Computed values

Zr6AgIn [I-4m2] by r²SCAN => volume 21.8 Å³ per atom
BiNiO3 (bismuth nickelate) [P-1] by HSE06, on the structure from r2SCAN+U => electronic permittivity 6.69
CaBeSi2As4 [I-4] by HSE => formation energy -0.26 eV per atom
K3GaTe3 [P21/c] by Boltzmann equation in r2SCAN => share of the lattice thermal conductivity that is tunnelling between modes at 300 K by the Boltzmann equation in r2SCAN 24.95 %, ratio of the best direction's lattice thermal conductivity to the worst's at 300 K by the Boltzmann equation in r2SCAN 1.22, lattice thermal conductivity in its worst direction at 300 K by the Boltzmann equation in r2SCAN 0.39 W/(m K), mean width of the phonons, as a share of their frequency, at 300 K by the Boltzmann equation in r2SCAN 4.50 %, mean lattice thermal conductivity at 300 K by the Boltzmann equation in r2SCAN 0.42 W/(m K), mean lattice thermal conductivity in r2SCAN at 300 K in grains of 20 nm 0.271 W/(m K)
Nd4Zn3Ga [R-3m] by r²SCAN => density 7.03 g/cm³, energy above competing phases 18 meV/atom, states at Fermi level 1.14 per eV per atom
PuRuB4 [Cmmm], (021) face by r²SCAN => surface energy 2.61 J/m²
Hf4GaSi [P4/mcc], (111) face by r²SCAN => work function 3.91 eV
Hg4Te3S [P-4m2] by r2SCAN+rVV10 (remark: only rough, in a semimetal) => ratio of the second-greatest to the greatest of the three principal plasma energies 1
YSnGe [Cmcm] by r²SCAN => magnetic moment 0.00 μB per atom
Zn4Se3S [Pmn21] by r2SCAN+rVV10 => volume 21.6 Å³ per atom
TiW3 [Immm] by the bands' velocities (r2SCAN, with PBEsol's spin-orbit correction) => plasma energy in r2SCAN, with any correction for spin-orbit coupling 5.25 eV
Fe2CoAl2B2 [Cmmm] by r²SCAN => bulk modulus 196 GPa
Tc3Ru [Pm-3m] by r2SCAN+DMFT at 600 K with a fixed double counting (remark: with mostly assumed scattering) => paramagnet's electronic thermal conductivity at 600 K by DMFT 167.2 W/(m K)
Fe8Pt [I4/mmm] by GGA-PBEsol => mean spin polarisation of a current that phonons alone scatter 73 %, largest spin polarisation along any direction of a current that phonons alone scatter 75 %, size of the mean spin polarisation of a current that phonons alone scatter 73 %, phonon-limited resistivity at 300 K along the best direction 9.09 μΩ cm
Sr4Ga3Ge [Pmm2] by r²SCAN => formation energy -0.56 eV per atom
In2GeSe [I-42d] by r2SCAN+rVV10 => density 5.42 g/cm³, energy above competing phases 15 meV/atom, cohesive energy 3.33 eV/atom
K3Nd(PO4)2 [P21/m] by BSE on r2SCAN => linear dichroism of the P K edge 0.61 Mb, depth of the P K edge's first peak under the conduction band by the Bethe-Salpeter equation 0.1 eV
Sr3Se2S [Cc], temperature: 300, grain: 20 by GGA-PBEsol => lattice thermal conductivity in its best direction at 300 K by the Boltzmann equation in PBEsol 2.49 W/(m K), mean lattice thermal conductivity with one isotope of each element at 300 K by the Boltzmann equation in PBEsol 2.37 W/(m K), share of the heat-carrying phonons' scattering that is by four-phonon collisions at 300 K by the Boltzmann equation in PBEsol 10.0 %, free path beyond which half of the heat is carried at 300 K by the Boltzmann equation in PBEsol 11.1 nm, lattice thermal conductivity along a at 300 K by the Boltzmann equation in PBEsol 2.39 W/(m K), lattice thermal conductivity along b at 300 K by the Boltzmann equation in PBEsol 2.19 W/(m K)
Sc5Sb4Te [Immm] by the Boltzmann equation for a metal (on r2SCAN's electron-phonon coupling, with PBEsol's spin-orbit correction) => mean free path of electrons at 300 K in r2SCAN, with any correction for spin-orbit coupling 14.8 nm, phonon-limited resistivity at 300 K 22.20 μΩ cm, resistivity at 300 K of a square wire 8 nm wide in r2SCAN, with any correction for spin-orbit coupling 38.6 μΩ cm, Drude lifetime of the electrons at 300 K in r2SCAN, with any correction for spin-orbit coupling 24.7 fs, ratio of the highest to the lowest resistivity by direction in r2SCAN, with any correction for spin-orbit coupling 1.22, phonon-limited resistivity at 300 K along the best direction in r2SCAN, with any correction for spin-orbit coupling 20.17 μΩ cm
Ca5Ta4O15 [P-3c1], (0001) face by r²SCAN => ionization energy 5.91 eV
LuWO4 [P2/c] by Boltzmann equation in r2SCAN+U => share of the lattice thermal conductivity that is tunnelling between modes at 300 K by the Boltzmann equation in r2SCAN+U 4.53 %, mean width of the phonons, as a share of their frequency, at 300 K by the Boltzmann equation in r2SCAN+U 2.08 %
Mg16TiAl12 [I-43m] by r²SCAN => density 2.26 g/cm³, energy above competing phases 49 meV/atom, cohesive energy 2.62 eV/atom, states at Fermi level 0.46 per eV per atom
Bi3InSe6 [R3m] by derived from AMSET without the carriers' screening of phonons (r2SCAN's bands fitted to HSE06's, with spin-orbit coupling), and from the phonons' Boltzmann equation (r2SCAN+rVV10) => peak figure of merit with holes at 900 K for the lattice scaled from 300 K 0.42
Ag3TeSe4 [Cmmm], wavelength: 633, thickness: 10 by GGA-PBEsol => yellowness b* 6, chroma C* 6, share of sunlight that a flat surface absorbs 31 %, transmittance of daylight through a film 10 nm thick 24 %, width of the hyperbolic range of photon energy 0.00 eV, contrast of the reflectance between polarisations at 633 nm 7 points